Computed values

* low-density a-InGaZnO4 (ρ = 5.24 g/cm³), O atom (bonded to 3 In at 2.04 to 2.15 Å), defect-free, quenched sample 8: HSE06 on r²SCAN geometries (remark: such values missed their lab check; a learned potential made the glass) ¹⁷O NMR quadrupolar coupling parameter C_Q 5.48 MHz